{"formula": "Ruddlesden-Popper SrLa2Al2O7", "case": "(101) surface plane, terminated by AlO over O, from the bulk band edges", "xc": "r2SCAN", "ionization energy [eV]": 6.00}
{"formula": "Ti5Si3 (pentatitanium trisilicide)", "sg": "P63/mcm, No. 193", "case": "isolated V impurity", "xc": "r2SCAN", "remark": "it replaces Ti", "heat of solution at saturation [eV]": 0.03, "change of volume [Å³ per solute atom]": -4.4, "solute moment [μB]": 0.2}